Calculated properties

Formula	Symmetry	System	Theory	Remark	Highest zone-center phonon [cm-1]
Cd4RbP2As	R-3m, No. 166	+1% equibiaxial strain in (0001)	BEEF-vdW	without LO-TO splitting	254